Simulation summary

| formula | symmetry | case | theory | remark | m$_{loc}$(Co defect), sign relative to the total moment of the cell [μB] |
|---|---|---|---|---|---|
| Mo3Al | Pm-3n | Co on Mo's site | PBEsol | it's magnetic in only some functionals | 0.00 |
| intermetallic IrAl | Pm$\bar{3}$m | $\mathrm{Co_{Ir}}$ center | RPBE | - | 1.12 |
| W | Im-3m | Co on W's site | RPBE | - | 1.61 |
| titanium silicide (TiSi$_{2}$) | Cmcm | $\mathrm{Co_{Si}}$ center, 4c silicon site, first neighbor another silicon atom 2.38 Å away | RPBE | - | 1.11 |
| platinum silicide (PtSi) | Pnma | $\mathrm{Co_{Si}}$ center | RPBE | the crystal distorts easily, so it may depend on the cell | 1.52 |
| intermetallic CuAl | C2/m | $\mathrm{Co_{Al}}$ center, Al(2d) site, cell angle β = 125° | RPBE | it's magnetic in only some functionals | 0.00 |